We ran DFT (PBEsol) on Na2Zn2CSe [P4mm] (+3% [110] uniaxial strain, lateral dimensions fixed) and found that its strain energy per atom is 4.392 meV/atom and its σ (uniaxial, tension positive) is 2.678 GPa.

When Ti3ScN [Pm-3m] (at 1.5 GPa) is calculated with DFT (PBE), the calculated E_gap is 0.0 eV.

We ran DFT (PBEsol) on Si2GeO6 [C222] and found that its ΔHf is -2.4 eV/atom.

When Ta4NbC5 [R-3m] is calculated with DFT (PBEsol), the calculated E_gap is 0.0 eV.

When platinum nickel silicide (PtNi3Si4) [Pm] ((001)-plane biaxial strain: +1%, cell clamped out of plane) is calculated with DFT (PBEsol), the density of states within about 0.2 eV of the Fermi energy is 0.289 states/eV per atom, the strain energy per atom is 3.298 meV/atom and the average in-plane stress (tensile positive) is 4.165 GPa.

When CoCu4O5 [P3m1] is calculated with DFT (PBEsol), the ΔHf is -0.5 eV/atom.

We ran PET-OMAD-S (machine-learned potential) on NaLiSO [P3m1] and found that its atomic volume is 16 Å^3/atom.

When B2 TiPt [Pm-3m] (at 6 gigapascals) is calculated with DFT (PBEsol) (remark: without LO-TO splitting), the top zone-centre optical mode is 168 cm⁻¹.